{"formula": "trigonal Sn2ZnNi", "sg": "P-3m1", "xc": "LDA", "elastic constant C13 [GPa]": 57.81, "elastic constant C33 [GPa]": 181.6, "elastic constant C44 [GPa]": 50.19, "VRH Poisson's ratio": 0.307, "speed of sound (longitudinal, polycrystalline) [km s⁻¹]": 4.278, "transverse wave speed c_T in a polycrystalline solid [km s⁻¹]": 2.255}